Crystal  Space group  System  Theory  Calculated energy band gap [eV]  observed
monoclinic Sc5InAlN7  Cm  -  r2SCAN meta-GGA  1.17  -
orthorhombic PdSi  -  (010)-plane biaxial strain: +2.4%, cell clamped out of plane  DFT (PBE)  0.00  unstrained PdSi (B31, Pnma): band gap 0 eV (a metal, no gap)